Computed values

Mg2Zn2S3Te (space group Cm), (010) surface, 6.0 Å film; HSE06; theoretical band gap: 3.37 eV
MgCd2STe2 (space group Imm2), (010)-oriented surface, d_slab = 19.9 Å; HSE06; theoretical smallest direct gap: 2.104 eV
Fe3Co2 (space group I4/mmm), (001)-oriented surface, d_slab = 21.1 Å; BEEF-vdW; density of states within about 0.2 eV of the Fermi level: 0.824 states/eV per atom; spin polarisation near the Fermi level: -65.29 %; largest spin moment on one atom: 2.916 μB
potassium chromite (KCrO2) (space group C2/m), platinum replacing chromium (PtCr), on 1 of 8 sublattice sites; HSE06; theoretical widest gap near the Fermi level: 2.606 eV; theoretical gap between filled and empty levels: 2.606 eV; largest spin moment on one atom: 2.886 μB